DFT results

- hydroxylated monoclinic ZrO2(-111), with 4.5 bridging OH per nm², reaction Ru(tmm)(CO)3 → Ru(tmm)(CO)2* + CO (Ru(tmm)(CO)3 = tricarbonyl(trimethylenemethane)ruthenium), 1.33 nm² cell: r²SCAN+rVV10 Ru–O separation at the saddle point for the bond that forms 2.69 Å, dTS(Ru–C) of the bond cleaved in the reaction 2.57 Å, lower bound on the saddle-point imaginary frequency 133 cm^-1
- a-SiO₂ with an OH site density of 4.1 sites/nm², reaction Ru(tmm)(CO)3 → Ru(tmm)(CO)2* + CO (Ru(tmm)(CO)3 = tricarbonyl(trimethylenemethane)ruthenium), surface cell area 1.45 nm²: r²SCAN+rVV10 (remark: one patch of a glass that a learned potential made; the saddle may be that of another motion; the slab has a lower form) Ru–O separation at the saddle point for the bond that forms 3.19 Å, dTS(Ru–C) of the bond cleaved in the reaction 3.33 Å, lower bound on the saddle-point imaginary frequency 54 cm^-1